With r2SCAN+rVV10, we obtain for the reaction SiMe2(nOct)(NMe2) → SiMe2(nOct)* + NMe2* (SiMe2(nOct)(NMe2) = (dimethylamino)dimethyl(octyl)silane) on amorphous HfO2 with 6.7 OH per nm² (2.39 nm² cell) (remark: one patch of a glass that a learned potential made) a dTS(Si–O) of the bond formed in the reaction of 1.81 Å, a dTS(N–Hf) of the bond formed in the reaction of 2.24 Å, a dTS(Si–N) of the bond cleaved in the reaction of 2.50 Å and a lower bound on ν_imag of the transition state of 94 cm^-1.